We ran r²SCAN molecular dynamics on the recoil ejection of TiO from the surface of initially bare TiN(100), then modified (added O: 8.4 per nm²) (kick along the outward normal to the group TiO as a whole with ligands that it shared with its neighbours, which has 5 Ti-N and 1 O-Ti bonds to the surface and whose Ti lies 1.80 Å below the highest atom, 0.71 nm² cell at 0 K, one trajectory after a recoil of 13.85 eV) and found that its max. displacement in the slab as the TiO group gets clear is 0.40 Å.
When the recoil ejection of GeH from the surface of Ge(100)-(2×1) with 0.5 ML SH and 0.5 ML H, one of each on every dimer, SH on the same side of every dimer in the row (COM kick to GeH along the outward normal, E_recoil = 7.901 eV, 3 Ge-Ge bonds to slab, group's Ge at depth 2.34 Å from topmost atom, A_cell = 1.28 nm², T = 0 K, one run) is calculated with r²SCAN molecular dynamics, the max. displacement in the slab as the GeH group gets clear is 1.14 Å.
When the recoil ejection of MoCl from the surface of monolayer of MoS2, then modified (S replaced by Cl: 1.4 per nm²) (kick along the outward normal to the group MoCl as a whole with ligands that it shared with its neighbours, which has 5 Mo-S and 2 Cl-Mo bonds to the surface and whose Mo lies 1.77 Å below the highest atom, 1.40 nm² cell at 0 K, one trajectory after a recoil of 15.32 eV) is calculated with r²SCAN molecular dynamics, the max. displacement in the slab as the MoCl group gets clear is 2.65 Å.